With MACE-MPA-0 (machine-learned potential), we obtain for rhombohedral CsTcF$_6$ (space group R$\bar{3}$m) a volume of 20.4 Å³ per atom. Calculations on trigonal TiSn$_3$S$_7$Te (space group P3m1) with rev-vdW-DF2 yield a density of states within about 0.4 eV of the Fermi level of 0.358 states/eV per atom. Calculations on tetragonal Ca$_2$Ir$_4$CdSi$_3$ (space group P$\bar{4}$m2) with DFT-PBEsol yield a bulk modulus of 156 GPa. With DFT-PBEsol, we obtain for tetragonal MnPdN$_2$ (space group I$\bar{4}$2d) (ε_[100] = -1.2%, uniaxial) a computed band gap of 0.00 eV. Calculations on tetragonal La$_2$Ir$_3$CuGa$_4$ (space group P$\bar{4}$m2) (under biaxial strain of +2% in the (110) plane) with optB88-vdW yield a density of states within about 0.2 eV of the Fermi level of 0.705 states/eV per atom. With DFT (LDA), we obtain for monoclinic SnV$_2$S$_6$ (space group C2/m) (AFM stacking of FM (010) layers) a largest spin moment on one atom of 0.001 μB. With HSE06+D3, we obtain for orthorhombic Ge$_2$H$_6$Cl$_5$SeTa (space group Cmc2$_1$) a volume of 21.6 Å³ per atom. With rev-vdW-DF2, we obtain for rhombohedral AgSb$_2$Te$_4$ (space group R$\bar{3}$m) a volume of 29.8 Å³ per atom.